Computed values

TiWB$_2$ [Amm2] / G0W0 from r²SCAN / G0W0 quasiparticle lifetime of electrons 2 eV above the Fermi level: 12.38 fs / single-shot GW inelastic MFP of excited electrons at 2 eV: 6.6 nm / single-shot GW inelastic MFP of excited electrons at 5 eV: 0.9 nm / G0W0 quasiparticle lifetime of holes 2 eV below the Fermi level: 15.4 fs / hot-hole inelastic mean free path λ$_h$ at 2 eV from one-shot GW: 4.7 nm
MgBe$_2$ [P6/mmm] / G0W0 from r²SCAN / G0W0 quasiparticle lifetime of electrons 2 eV above the Fermi level: 8.5 fs / single-shot GW inelastic MFP of excited electrons at 2 eV: 9.1 nm / single-shot GW inelastic MFP of excited electrons at 5 eV: 2.1 nm / G0W0 quasiparticle lifetime of holes 2 eV below the Fermi level: 5.4 fs / hot-hole inelastic mean free path λ$_h$ at 2 eV from one-shot GW: 5.4 nm
Pd$_2$AsTe [P$\bar{6}$m2] / G0W0 from r²SCAN / G0W0 quasiparticle lifetime of electrons 2 eV above the Fermi level: 4.9 fs / single-shot GW inelastic MFP of excited electrons at 2 eV: 2.9 nm / single-shot GW inelastic MFP of excited electrons at 5 eV: 2.4 nm / G0W0 quasiparticle lifetime of holes 2 eV below the Fermi level: 7.8 fs / hot-hole inelastic mean free path λ$_h$ at 2 eV from one-shot GW: 2.9 nm
Nb$_3$C$_2$ [R$\bar{3}$m] / G0W0 from r²SCAN / G0W0 quasiparticle lifetime of electrons 2 eV above the Fermi level: 8.9 fs / single-shot GW inelastic MFP of excited electrons at 2 eV: 4.7 nm / single-shot GW inelastic MFP of excited electrons at 5 eV: 0.9 nm / G0W0 quasiparticle lifetime of holes 2 eV below the Fermi level: 7.3 fs / hot-hole inelastic mean free path λ$_h$ at 2 eV from one-shot GW: 1.88 nm
W$_3$Mo [Fm$\bar{3}$m] / G0W0 from r²SCAN / G0W0 quasiparticle lifetime of electrons 2 eV above the Fermi level: 14.8 fs / single-shot GW inelastic MFP of excited electrons at 2 eV: 8.7 nm / single-shot GW inelastic MFP of excited electrons at 5 eV: 1.9 nm / G0W0 quasiparticle lifetime of holes 2 eV below the Fermi level: 17.2 fs / hot-hole inelastic mean free path λ$_h$ at 2 eV from one-shot GW: 9.5 nm
TaAl [P4/mmm] / G0W0 from r²SCAN / G0W0 quasiparticle lifetime of electrons 2 eV above the Fermi level: 8.8 fs / single-shot GW inelastic MFP of excited electrons at 2 eV: 6.1 nm / single-shot GW inelastic MFP of excited electrons at 5 eV: 1.7 nm / G0W0 quasiparticle lifetime of holes 2 eV below the Fermi level: 7.6 fs / hot-hole inelastic mean free path λ$_h$ at 2 eV from one-shot GW: 3.8 nm
Pd$_4$Au$_3$ [Immm] / G0W0 from r²SCAN / G0W0 quasiparticle lifetime of electrons 2 eV above the Fermi level: 9.2 fs / single-shot GW inelastic MFP of excited electrons at 2 eV: 10.8 nm / single-shot GW inelastic MFP of excited electrons at 5 eV: 3.2 nm / G0W0 quasiparticle lifetime of holes 2 eV below the Fermi level: 1.6 fs / hot-hole inelastic mean free path λ$_h$ at 2 eV from one-shot GW: 0.4 nm
RuBe$_4$ [I4/m] / G0W0 from r²SCAN / G0W0 quasiparticle lifetime of electrons 2 eV above the Fermi level: 8.1 fs / single-shot GW inelastic MFP of excited electrons at 2 eV: 5.9 nm / single-shot GW inelastic MFP of excited electrons at 5 eV: 1.6 nm / G0W0 quasiparticle lifetime of holes 2 eV below the Fermi level: 10.3 fs / hot-hole inelastic mean free path λ$_h$ at 2 eV from one-shot GW: 3.2 nm
ScTi$_2$N$_2$ [Immm] / G0W0 from r²SCAN / G0W0 quasiparticle lifetime of electrons 2 eV above the Fermi level: 4.7 fs / single-shot GW inelastic MFP of excited electrons at 2 eV: 1.2 nm / single-shot GW inelastic MFP of excited electrons at 5 eV: 0.3 nm / G0W0 quasiparticle lifetime of holes 2 eV below the Fermi level: 2.4 fs / hot-hole inelastic mean free path λ$_h$ at 2 eV from one-shot GW: 0.6 nm
Sr$_2$Ir$_2$Ge [C2/c] / G0W0 from r²SCAN / G0W0 quasiparticle lifetime of electrons 2 eV above the Fermi level: 6.5 fs / single-shot GW inelastic MFP of excited electrons at 2 eV: 1.6 nm / single-shot GW inelastic MFP of excited electrons at 5 eV: 0.7 nm / G0W0 quasiparticle lifetime of holes 2 eV below the Fermi level: 6.1 fs / hot-hole inelastic mean free path λ$_h$ at 2 eV from one-shot GW: 0.9 nm
MgB [R$\bar{3}$m] / G0W0 from r²SCAN / G0W0 quasiparticle lifetime of electrons 2 eV above the Fermi level: 7.9 fs / single-shot GW inelastic MFP of excited electrons at 2 eV: 9.1 nm / single-shot GW inelastic MFP of excited electrons at 5 eV: 2.2 nm / G0W0 quasiparticle lifetime of holes 2 eV below the Fermi level: 5.4 fs / hot-hole inelastic mean free path λ$_h$ at 2 eV from one-shot GW: 4.7 nm
Au$_3$Al [Pmmn] / G0W0 from r²SCAN / G0W0 quasiparticle lifetime of electrons 2 eV above the Fermi level: 20.2 fs / single-shot GW inelastic MFP of excited electrons at 2 eV: 18.8 nm / single-shot GW inelastic MFP of excited electrons at 5 eV: 3.8 nm / G0W0 quasiparticle lifetime of holes 2 eV below the Fermi level: 16.5 fs / hot-hole inelastic mean free path λ$_h$ at 2 eV from one-shot GW: 13.7 nm
CoRu$_3$ [P6$_3$/mmc] / G0W0 from r²SCAN / G0W0 quasiparticle lifetime of electrons 2 eV above the Fermi level: 3.9 fs / single-shot GW inelastic MFP of excited electrons at 2 eV: 1.75 nm / single-shot GW inelastic MFP of excited electrons at 5 eV: 1.6 nm / G0W0 quasiparticle lifetime of holes 2 eV below the Fermi level: 5.5 fs / hot-hole inelastic mean free path λ$_h$ at 2 eV from one-shot GW: 1.0 nm
ScCrMn [Amm2] / G0W0 from r²SCAN / G0W0 quasiparticle lifetime of electrons 2 eV above the Fermi level: 3.6 fs / single-shot GW inelastic MFP of excited electrons at 2 eV: 0.2 nm / single-shot GW inelastic MFP of excited electrons at 5 eV: 0.2 nm / G0W0 quasiparticle lifetime of holes 2 eV below the Fermi level: 4.7 fs / hot-hole inelastic mean free path λ$_h$ at 2 eV from one-shot GW: 0.3 nm
AsTe [Fm$\bar{3}$m] / G0W0 from r²SCAN / G0W0 quasiparticle lifetime of electrons 2 eV above the Fermi level: 7.4 fs / single-shot GW inelastic MFP of excited electrons at 2 eV: 12.1 nm / single-shot GW inelastic MFP of excited electrons at 5 eV: 2.5 nm / G0W0 quasiparticle lifetime of holes 2 eV below the Fermi level: 9.5 fs / hot-hole inelastic mean free path λ$_h$ at 2 eV from one-shot GW: 12.6 nm
Zr$_5$Se$_4$ [I4/m] / G0W0 from r²SCAN / G0W0 quasiparticle lifetime of electrons 2 eV above the Fermi level: 5.8 fs / single-shot GW inelastic MFP of excited electrons at 2 eV: 1.9 nm / single-shot GW inelastic MFP of excited electrons at 5 eV: 0.4 nm / G0W0 quasiparticle lifetime of holes 2 eV below the Fermi level: 2.9 fs / hot-hole inelastic mean free path λ$_h$ at 2 eV from one-shot GW: 0.9 nm
SrCdSb$_2$ [P4/nmm] / G0W0 from r²SCAN (remark: a lower bound) / G0W0 quasiparticle lifetime of electrons 2 eV above the Fermi level: 32.9 fs / single-shot GW inelastic MFP of excited electrons at 2 eV: 14.7 nm
MnP-type rhodium monosilicide / G0W0 from r²SCAN / G0W0 quasiparticle lifetime of electrons 2 eV above the Fermi level: 7.3 fs / single-shot GW inelastic MFP of excited electrons at 2 eV: 4.7 nm / single-shot GW inelastic MFP of excited electrons at 5 eV: 1.9 nm / G0W0 quasiparticle lifetime of holes 2 eV below the Fermi level: 5.3 fs / hot-hole inelastic mean free path λ$_h$ at 2 eV from one-shot GW: 1.3 nm
In$_2$Sn$_5$Bi$_2$ [C2/m] / G0W0 from r²SCAN / G0W0 quasiparticle lifetime of electrons 2 eV above the Fermi level: 11.8 fs / single-shot GW inelastic MFP of excited electrons at 2 eV: 10.3 nm / single-shot GW inelastic MFP of excited electrons at 5 eV: 1.5 nm / G0W0 quasiparticle lifetime of holes 2 eV below the Fermi level: 8.4 fs / hot-hole inelastic mean free path λ$_h$ at 2 eV from one-shot GW: 7.4 nm
AlB2-type magnesium diboride [P6/mmm] / G0W0 from r²SCAN / G0W0 quasiparticle lifetime of electrons 2 eV above the Fermi level: 6.8 fs / single-shot GW inelastic MFP of excited electrons at 2 eV: 9.1 nm / single-shot GW inelastic MFP of excited electrons at 5 eV: 2.65 nm / G0W0 quasiparticle lifetime of holes 2 eV below the Fermi level: 4.6 fs / hot-hole inelastic mean free path λ$_h$ at 2 eV from one-shot GW: 3.9 nm
Ti$_2$ZnN [Cmcm] / G0W0 from r²SCAN / G0W0 quasiparticle lifetime of electrons 2 eV above the Fermi level: 4.0 fs / single-shot GW inelastic MFP of excited electrons at 2 eV: 0.9 nm / single-shot GW inelastic MFP of excited electrons at 5 eV: 0.3 nm / G0W0 quasiparticle lifetime of holes 2 eV below the Fermi level: 4.1 fs / hot-hole inelastic mean free path λ$_h$ at 2 eV from one-shot GW: 1.26 nm
ZrMoN [P4/nmm] / G0W0 from r²SCAN / G0W0 quasiparticle lifetime of electrons 2 eV above the Fermi level: 13.4 fs / single-shot GW inelastic MFP of excited electrons at 2 eV: 5.7 nm / single-shot GW inelastic MFP of excited electrons at 5 eV: 0.9 nm / G0W0 quasiparticle lifetime of holes 2 eV below the Fermi level: 6.3 fs / hot-hole inelastic mean free path λ$_h$ at 2 eV from one-shot GW: 2.4 nm
PdAg$_2$S [Cmcm] / G0W0 from r²SCAN / G0W0 quasiparticle lifetime of electrons 2 eV above the Fermi level: 9.1 fs / single-shot GW inelastic MFP of excited electrons at 2 eV: 5.0 nm / single-shot GW inelastic MFP of excited electrons at 5 eV: 1.85 nm / G0W0 quasiparticle lifetime of holes 2 eV below the Fermi level: 8.9 fs / hot-hole inelastic mean free path λ$_h$ at 2 eV from one-shot GW: 1.3 nm
Ge2Se3 [R-3m] / G0W0 from r²SCAN / G0W0 quasiparticle lifetime of electrons 2 eV above the Fermi level: 16.3 fs / single-shot GW inelastic MFP of excited electrons at 2 eV: 7.2 nm / single-shot GW inelastic MFP of excited electrons at 5 eV: 1.3 nm / G0W0 quasiparticle lifetime of holes 2 eV below the Fermi level: 6.6 fs / hot-hole inelastic mean free path λ$_h$ at 2 eV from one-shot GW: 3.1 nm
Li3AgGe [R3m] / G0W0 from r²SCAN / G0W0 quasiparticle lifetime of electrons 2 eV above the Fermi level: 6.3 fs / single-shot GW inelastic MFP of excited electrons at 2 eV: 4.7 nm / single-shot GW inelastic MFP of excited electrons at 5 eV: 1.7 nm / G0W0 quasiparticle lifetime of holes 2 eV below the Fermi level: 4.5 fs / hot-hole inelastic mean free path λ$_h$ at 2 eV from one-shot GW: 2.8 nm
AgAsSe [Pnma] / G0W0 from r²SCAN / G0W0 quasiparticle lifetime of electrons 2 eV above the Fermi level: 7.6 fs / single-shot GW inelastic MFP of excited electrons at 2 eV: 2.2 nm / single-shot GW inelastic MFP of excited electrons at 5 eV: 1.1 nm / G0W0 quasiparticle lifetime of holes 2 eV below the Fermi level: 5.7 fs / hot-hole inelastic mean free path λ$_h$ at 2 eV from one-shot GW: 2.1 nm
Sc$_4$PtAl [F$\bar{4}$3m] / G0W0 from r²SCAN / G0W0 quasiparticle lifetime of electrons 2 eV above the Fermi level: 3.4 fs / single-shot GW inelastic MFP of excited electrons at 2 eV: 0.3 nm / single-shot GW inelastic MFP of excited electrons at 5 eV: 0.1 nm / G0W0 quasiparticle lifetime of holes 2 eV below the Fermi level: 2.6 fs / hot-hole inelastic mean free path λ$_h$ at 2 eV from one-shot GW: 0.5 nm
Sc$_2$ZrAg [P4/mmm] / G0W0 from r²SCAN / G0W0 quasiparticle lifetime of electrons 2 eV above the Fermi level: 3.4 fs / single-shot GW inelastic MFP of excited electrons at 2 eV: 0.8 nm / single-shot GW inelastic MFP of excited electrons at 5 eV: 0.3 nm / G0W0 quasiparticle lifetime of holes 2 eV below the Fermi level: 1.9 fs / hot-hole inelastic mean free path λ$_h$ at 2 eV from one-shot GW: 0.9 nm
pentaniobium trisilicide [I4/mcm] / G0W0 from r²SCAN / G0W0 quasiparticle lifetime of electrons 2 eV above the Fermi level: 7.6 fs / single-shot GW inelastic MFP of excited electrons at 2 eV: 2.1 nm / single-shot GW inelastic MFP of excited electrons at 5 eV: 0.5 nm / G0W0 quasiparticle lifetime of holes 2 eV below the Fermi level: 6.9 fs / hot-hole inelastic mean free path λ$_h$ at 2 eV from one-shot GW: 1.1 nm
Sc3SiS2 [Immm] / G0W0 from r²SCAN / G0W0 quasiparticle lifetime of electrons 2 eV above the Fermi level: 4.6 fs / single-shot GW inelastic MFP of excited electrons at 2 eV: 1.3 nm / single-shot GW inelastic MFP of excited electrons at 5 eV: 0.5 nm / G0W0 quasiparticle lifetime of holes 2 eV below the Fermi level: 8.7 fs / hot-hole inelastic mean free path λ$_h$ at 2 eV from one-shot GW: 2.34 nm
HfBeBi [Cmcm] / G0W0 from r²SCAN / G0W0 quasiparticle lifetime of electrons 2 eV above the Fermi level: 7.4 fs / single-shot GW inelastic MFP of excited electrons at 2 eV: 2.8 nm / single-shot GW inelastic MFP of excited electrons at 5 eV: 0.8 nm / G0W0 quasiparticle lifetime of holes 2 eV below the Fermi level: 4.5 fs / hot-hole inelastic mean free path λ$_h$ at 2 eV from one-shot GW: 2.62 nm
Ga$_2$SnBi$_2$ [I4/mmm] / G0W0 from r²SCAN / G0W0 quasiparticle lifetime of electrons 2 eV above the Fermi level: 9.7 fs / single-shot GW inelastic MFP of excited electrons at 2 eV: 9.6 nm / single-shot GW inelastic MFP of excited electrons at 5 eV: 1.66 nm / G0W0 quasiparticle lifetime of holes 2 eV below the Fermi level: 6.8 fs / hot-hole inelastic mean free path λ$_h$ at 2 eV from one-shot GW: 6.7 nm